Simulation summary

We ran optB88-vdW on CdHg₄Se₃Te₂ (Cm, No. 8) and found that its volume is 32.7 Å^3/atom.
When Ga₂Al₃P₃N₂ (R3m, No. 160) is calculated with SevenNet-l3i5 (machine-learned potential), the compression modulus is 92 GPa.